When Fe5Pt6Ni (space group Cmmm) is calculated with DFT (r2SCAN), the a-axis lattice constant is 3.878 angstrom, the lattice parameter b is 11.63 angstrom and the lattice constant c is 7.359 angstrom.
When Mg2CuGaSe4 (space group I-42m) is calculated with hybrid DFT (HSE06), the a-axis lattice constant is 5.809 angstrom and the lattice constant c is 11.51 angstrom.
We ran DFT (r2SCAN) on the point defect Se_As in NaCl-type indium(III) arsenide (1 of 16 replaced) and found that its a-axis lattice constant is 5.691 angstrom, its average distance from the dopant site to its 6 nearest neighbors is 2.889 angstrom and its lattice volume change on a per-atom basis is 0.362 %.
We ran DFT (r2SCAN) on the point defect Fe_Mn in HMnOCl (space group Cmc21) (1 of 8 replaced) and found that its a-axis lattice constant is 3.480 angstrom, its lattice parameter b is 6.010 angstrom, its lattice constant c is 10.30 angstrom, its average distance from the dopant site to its 3 nearest neighbors is 2.134 angstrom and its lattice volume change on a per-atom basis is -0.589 %.
When the point defect Li_Si in B20 ruthenium monosilicide (1 of 16 replaced) is calculated with DFT (r2SCAN), the a-axis lattice constant is 4.697 angstrom, the average distance from the dopant site to its 13 nearest neighbors is 2.685 angstrom and the lattice volume change on a per-atom basis is -0.553 %.
We ran DFT (r2SCAN) on MgHfFe4 (space group F-43m) and found that its a-axis lattice constant is 6.980 angstrom.
We ran DFT (r2SCAN) on the point defect Se_As (site 3 of 6) in GaBAs2 (space group P3m1) (1 of 24 replaced) and found that its a-axis lattice constant is 3.718 angstrom, its lattice constant c is 18.28 angstrom, its average distance from the dopant site to its 4 nearest neighbors is 2.329 angstrom and its lattice volume change on a per-atom basis is 0.678 %.
When a Zn-for-B substitution (site 1 of 2) in SnB₄O₇ (tin tetraborate) (space group Pmn2₁) (on 1 of 16 sublattice sites) is calculated with DFT (r2SCAN), the a-axis lattice constant is 11.00 angstrom, the lattice parameter b is 4.538 angstrom, the lattice constant c is 4.255 angstrom, the average distance from the dopant site to its 4 nearest neighbors is 1.875 angstrom and the lattice volume change on a per-atom basis is 3.282 %.
When Zr substituting for Hf in NaLaHf2O6 (space group Imm2) (1 in 8) is calculated with DFT (r2SCAN), the a-axis lattice constant is 5.772 angstrom, the lattice parameter b is 8.051 angstrom, the lattice constant c is 5.725 angstrom, the average distance from the dopant site to its 6 nearest neighbors is 2.093 angstrom and the lattice volume change on a per-atom basis is 0.235 %.
When the point defect Mg_Ca in CaIrAl4Si2 (space group P4/mmm) (1 of 4 replaced) is calculated with DFT (r2SCAN), the a-axis lattice constant is 4.116 angstrom, the lattice constant c is 8.419 angstrom, the average distance from the dopant site to its 16 nearest neighbors is 3.280 angstrom and the lattice volume change on a per-atom basis is -0.700 %.
We ran hybrid DFT (HSE06) on the point defect Ti_Sr in tetragonal strontium molybdate (1 of 8 replaced) and found that its a-axis lattice constant is 5.400 angstrom, its lattice constant c is 11.88 angstrom, its average distance from the dopant site to its 8 nearest neighbors is 2.504 angstrom and its lattice volume change on a per-atom basis is -2.230 %.
When the point defect Pt_S (site 2 of 3) in Cu2C3S3 (space group P-1) (1 of 12 replaced) is calculated with DFT (r2SCAN), the a-axis lattice constant is 3.765 angstrom, the lattice parameter b is 8.807 angstrom, the lattice constant c is 8.179 angstrom, the ⟨dNN⟩ at the dopant site is 2.015 angstrom and the lattice volume change on a per-atom basis is -4.100 %.
When CrPd12Sn3 (space group P4/mmm) is calculated with DFT (r2SCAN), the a-axis lattice constant is 3.988 angstrom and the lattice constant c is 15.81 angstrom.
When Pb4Sn3S7 (space group Cm) is calculated with DFT (r2SCAN), the a-axis lattice constant is 7.234 angstrom, the lattice parameter b is 4.177 angstrom and the lattice constant c is 23.99 angstrom.
When TaNb2VN4 (space group P-6m2) is calculated with DFT (PBEsol), the a-axis lattice constant is 2.888 angstrom, the lattice constant c is 11.21 angstrom, the density is 9.713 g/cm³, the avg. NN distance rNN is 2.164 angstrom and the shortest interatomic distance d_min is 2.105 angstrom.
We ran DFT (r2SCAN) on the point defect B_N (next to 1 Mo and 5 W) in ZrW2MoN2 (space group P4mm) (6.25% B substitution) and found that its a-axis lattice constant is 3.036 angstrom, its lattice constant c is 8.443 angstrom, its average distance from the dopant site to its 6 nearest neighbors is 2.154 angstrom and its lattice volume change on a per-atom basis is 0.490 %.